Simulation summary

At the DFT-PBEsol level, CdInAsTe (R3m) shows a volume of 31 Å³ per atom.

According to DFT-r2SCAN, HgZn3TeSe3 (Pm) (remark: doubtful) has a hole mass (harmonic mean over directions) of 0.214 m_e.

According to DFT (LDA), monoclinic Na2LaBiTe3S (Pm, monoclinic) has an energy of formation of -1.0 eV per atom.

At the DFT-PBEsol level, triclinic TeS (P1, triclinic) (-2% biaxial strain parallel to (001)) shows an energy relative to the unstrained cell of 1.899 meV/atom and a mean in-plane stress, positive in tension of -0.643 GPa.

According to DFT-PBEsol, tetragonal TaZnAl2 (I-4m2, tetragonal) has an elastic constant C13 of 70.00 GPa, an elastic constant C33 of 245.7 GPa, an elastic constant C44 of 101.6 GPa, a Drude plasma energy (mean over directions) of 4.361 eV, a Drude plasma energy (in the basal plane) of 4.378 eV and a Drude plasma energy (along c) of 4.327 eV.

According to DFT-r2SCAN, tetragonal ScAlN2 (P4/mmm, tetragonal) (+1.6% biaxial strain parallel to (001)) has a lowest optical phonon at the zone centre (negative if imaginary) of -61.31 cm⁻¹.

At the DFT-PBEsol level, tetragonal TaSb2 (I4/mmm, tetragonal) (remark: doubtful) shows a mean Fermi velocity of 7.413 10⁵ m/s.

According to HSE12, NiAg2Sn2 (P-6m2) (on the lattice of NiCu2Sn2) has a density of states within about 0.2 eV of the Fermi level of 0.167 states/eV per atom.

According to PET-MAD-S 1.6 (machine-learned potential), orthorhombic BeMg2ZnSeTe3 (Amm2, orthorhombic) (remark: without LO-TO splitting) has a top optical phonon of 439 cm⁻¹.

According to PET-OMAD-S (machine-learned potential), trigonal Ta3TiV2C6 (P3m1, trigonal) (remark: without LO-TO splitting) has a top optical phonon of 709 cm⁻¹.

According to EV93, K2NaAu3C6 (C2/m) has a mean electronic relative permittivity of 3.997 and a long-wavelength refractive index (mean over directions) of 1.999.

According to DFT-PBEsol, Mg2ZnCu3 (R-3m) (remark: without LO-TO splitting) has a top optical phonon of 308 cm⁻¹.